Simulation summary

At the PBEsol ΔSCF on r2SCAN+rVV10 geometries level, an O atom (in HMnO; bonded to H and Mn; accepting an H bond from O) of the adsorbed product of the step O-Mn(EtCp)* + H2O → O-Mn(OH)* + EtCpH (earlier: Mn(EtCp)2 binds at O-H and loses EtCp as EtCpH) on OH-terminated α-cristobalite SiO<sub>2</sub>(101) bearing 4.9 single Si–OH groups per square nanometer (adsorbed at an areal density of 0.61/nm²) (remark: its lab check passed, but had no case like this; the product may have lower forms) shows an O 1s core-level binding energy (CLBE, from the surface's pre-adsorption vacuum level, aligned to one measured peak) of 537.68 eV and an O 1s CLS relative to the substrate component of -0.26 eV. At the PBEsol on r2SCAN geometries level, interstitially incorporated Ir in amorphous MgAl<sub>2</sub>O<sub>4</sub> (q = +2, midgap Fermi level, mean over the most stable site in each supercell) (remark: not checked against measurements; a learned potential made the glass) shows an E<sub>sol</sub> vs. bulk Ir of 4.95 eV and a dissolution energy with respect to a free Ir atom of -3.42 eV. According to HSE06, the O site occupied by H in a stack of amorphous Ta<sub>2</sub>O<sub>5</sub> between two TiN(001) contacts with an extra 5.2 O per nm² (2.3 angstrom from the electrode's outer atomic plane at interface no. 1, bonding partners 1 Ta and 1 Ti, 8.6×10¹³ per square centimetre) (remark: one site in one model; the defect moves or rebonds away from this site) has a Bader electron transfer from the defect to the electrode of 1.20 and a Bader effective charge of the H atom (negative = electrons gained) of 0.59 e. At the PBEsol level, ruthenium aluminide (RuAl) [Pm-3m, no. 221] (under uniaxial tension along [210], all other stress components relaxed) (remark: past the first instability in r2SCAN) shows a true tensile stress at 17.5% strain of 28.4 GPa and a true tensile stress at 18.1% strain of 28.4 GPa. At the r2SCAN+rVV10//rev-vdW-DF2 level, the reaction Al(N(CH3)2)2(Cp)* → Al(N(CH3)2)(Cp)* + N(CH3)2* on Al/Cu-terminated θ-CuAl2(101) (remark: the same calculation in rev-vdW-DF2 missed its lab check; the surface itself rearranges) shows an activation energy (E<sub>a</sub>) relative to the adsorbed reactant state of 0.47 eV. At the r2SCAN level, (01-11) cleavage of alumina (Al<sub>2</sub>O<sub>3</sub>) [R-3c, no. 167] (corundum-type structure, a corrugated cut whose sides interlock by 0.44 Å, with O outermost on both sides) (remark: this cut was chosen for its relaxed work, and a flat one may break fewer bonds) shows a broken-bond density of 21.6 per nm². At the DD-r2SCAN level, a nearest-neighbor Mg<sub>Si</sub>–Ti<sub>Si</sub> pair in beta-silicon nitride (lowest-energy structure taken separately for each charge) (remark: the supercell may bias an open shell's anisotropy; not checked against measurements) shows a P<sub>min</sub> (q = -1, E<sub>F</sub> at VBM), lowest principal value of the elastic dipole tensor P<sub>ij</sub> (P > 0 for expansion) of 23.5 eV, a P<sub>2</sub> (principal elastic dipole components ordered P<sub>1</sub> ≤ P<sub>2</sub> ≤ P<sub>3</sub>, positive = expansive), q = -1, E<sub>F</sub> = E<sub>VBM</sub> of 26.9 eV and a P<sub>1</sub> in the -1 charge state for E<sub>F</sub> = E<sub>v</sub> (elastic dipole principal values ordered P<sub>1</sub> ≥ P<sub>2</sub> ≥ P<sub>3</sub>, positive for dilatation of the crystal) of 33.7 eV. At the PBEsol on r2SCAN+rVV10 geometries level, a free-standing (010) slab of polar orthorhombic (Pca21) HfO<sub>2</sub> with 6 cation layers (polarization ∥ c, clean 2 × 1 supercell (53 Å²), 1 Ti in place of Hf, middle layers) (remark: not checked against measurements; its sign can depend on which middle layer the dopants took) shows a dopant-induced change in the vacuum energy difference across the slab (surface with higher E<sub>vac</sub> before doping minus the opposite surface) of 0.02 eV. At the r2SCAN+rVV10//rev-vdW-DF2 level, the surface reaction H<sub>2</sub>O(ads) + Cl(ads) → HCl(ads) + OH(ads) on Ru(0001) bearing 5.9 preadsorbed Cl per nm² (slab area 1.02 × 10⁻¹⁴ cm² per cell) (remark: not checked against measurements) shows a Δ<sub>r</sub>E for separately adsorbed species of 1.30 eV. At the LAK with a full core hole on r2SCAN geometries level, an O atom (neighbours Zn at 1.90 Å (which has 4 O), In at 2.04 Å (6 O), In at 2.08 Å (5 O)) in amorphous indium gallium zinc oxide with an atomic ratio of In:Ga:Zn = 2:1:2 (quenched structure 5, no defects, broadening of 1 eV, energy axis shifted so the ZnO peak matches experiment) (remark: such values missed their lab check; a learned potential made the glass) shows an E<sub>onset</sub> (O K-edge, σ = 0.25 Mb) of 531.58 eV, a center of mass of the O K-edge XAS spectrum between 528 and 548 eV of 538.27 eV, an oxygen K-edge absorption peak energy (1st of 3 peaks) of 533.8 eV, an O K-edge photoabsorption peak location (no. 2 of 3) of 537.4 eV and a position of the 3rd of 3 oxygen K-edge X-ray absorption peaks of 540.2 eV. At the HSE06 level, Ti on Si's site next to interstitial N in 4H-SiC [P63mc] (4H polytype, charge +2, spin 1/2, on the quasi-cubic site of Si, about Cs symmetry, nucleus: Si with 1 N at 1.83 Å and 3 C at 1.83 to 1.88 Å, 1.83 Å from the atom with the most spin) shows a site spin magnetisation (Voronoi-cell integration) of -0.001 electrons, an atomic s spin population ρ<sub>s</sub> (PAW sphere) of -0.001 electrons, a p-orbital spin population in the atom's PAW sphere of -0.004 electrons and a d contribution to the site's PAW-sphere spin magnetisation of 0.004 electrons. According to PW6B95-D3(BJ)//ωB97X-D3(BJ), the gas-phase protolysis Ru(dmpd)2 + HI → Ru(dmpd)I + Hdmpd (Hdmpd: 2,4-dimethyl-1,3-pentadiene, dmpd: 2,4-dimethylpentadienyl) (remark: the same calculation in ωB97M-V missed its lab check on transition metals' reaction enthalpies) has an enthalpy change from reactants to products at 298 K of 46.3 kJ mol⁻¹. At the HSE06 on r2SCAN geometries level, the metal with the most spin at an O vacancy holding one H (charge 0; with one electron trapped on metals) in amorphous form of InGaZnO<sub>4</sub> (remark: not checked against measurements; a learned potential made the glass; the isotropic part lacks core polarization; such forms are almost never the stable ones; some sites may ionize in a larger cell; some sites have a separate and much higher structure than the next lower charge's) shows a ⟨A<sub>iso</sub>(⁶⁷Zn)⟩ over 4 sites where that is Zn of 311 MHz, a minimum ⁶⁷Zn A<sub>iso</sub> over 4 sites where that is Zn of 129 MHz, a max A<sub>iso</sub>(⁶⁷Zn) over 4 sites where that is Zn of 389 MHz and a scatter (1σ) of the isotropic ⁶⁷Zn hyperfine coupling over 4 sites where that is Zn of 123 MHz. According to r2SCAN, the point defect Si<sub>i</sub> in Al<sub>7</sub>N<sub>8</sub>Sc [Cm, no. 8] (alloy with ordered site occupancies) (remark: this charge state isn't settled) has a nearest-neighbor Si-N distance (charge state 0) of 1.68 Å. According to binary-encounter-Bethe (BEB) theory on Hartree-Fock orbitals with an ωB97M-V threshold, gaseous InMe2(iPr-amd) (name: (N,N'-diisopropylacetamidinato)dimethylindium) (remark: not checked against measurements) has a total EI cross section (50 eV) of 31.8 Å², a total EI cross section (70 eV) of 34.0 Å², a total EI cross section (100 eV) of 33.4 Å², a total EI cross section (200 eV) of 26.8 Å², a total EI cross section (500 eV) of 15.9 Å² and a total EI cross section (1000 eV) of 9.72 Å². At the r2SCAN molecular dynamics level, the recoil ejection of AlF from the surface of clean Al(110) surface after addition of 1.1 F/nm² (single trajectory, recoil energy 2.492 eV, whole AlF group kicked along the outward surface normal, 7 Al–Al bonds to the surface, group's Al atom 1.68 Å below the topmost atom, 0.90 nm² cell, 0 K) shows a vertical displacement of AlF at 16.52 fs of 0.52 Å, a vertical displacement of AlF at 35.39 fs of 1.04 Å, a vertical displacement of AlF at 58.28 fs of 1.56 Å, a vertical displacement of AlF at 84.43 fs of 2.03 Å and a vertical displacement of AlF at 120.39 fs of 2.53 Å.